- bare Mo(110) vs. a-SiO2 (4.1 OH/nm²), initial uptake of Mo(CO)6 after the inhibitor pivalic acid (100 Pa; a layer with a one-molecule gap in each cell wherever it stays), precursor at 10 Pa: transition-state theory on optB88-vdW//r2SCAN+rVV10 (no better than guessing on published processes) (remark: r2SCAN+rVV10 missed its lab check on sticking probabilities; first steps on ideal surfaces, not a film's selectivity; one patch of a glass that a learned potential made; the slab has a lower form; this approach missed its lab check on selectivity; uptake on Mo(110) is rough; uptake on SiO2 may be too high) lg of the substrate-to-substrate uptake rate ratio, Mo(110) divided by SiO2, T = 150 °C 7.1, lg of the substrate-to-substrate uptake rate ratio, Mo(110) divided by SiO2, T = 250 °C 8.8